{"compound": "InGaZnO4", "space_group": "P2/m", "system": "Sn on Ga's site next to a vacancy of Ga, with its cations ordered, net spin 1 μB at charge +1 and 2 μB at charge 0, in a metastable form at charge +1", "method": "DFT (r2SCAN)", "remark": "may be a broken-symmetry spin state; one charge is never the lowest (negative U); the spin is unsure; one charge would lose its carrier to a band; such values missed their lab check", "effective harmonic phonon energy of the q = +1 potential energy curve in the +1/0 configuration coordinate diagram [meV]": 18, "reorganization energy in charge state 0, from the optimized geometry of charge state +1 [eV]": 0.41, "HR factor, q = 0, starting at the q = +1 geometry": 10, "effective harmonic phonon energy of the q = 0 potential energy curve in the +1/0 configuration coordinate diagram [meV]": 23, "FWHM at 0 K of the luminescence from electron capture by a centre of charge +1 [eV]": 0.34}